LDA run on AgNi₂Si (space group P4/mmm, no. 123) (remark: doubtful: it includes the strain energy of another functional's geometry) finished: enthalpy of formation = -0.28 eV/atom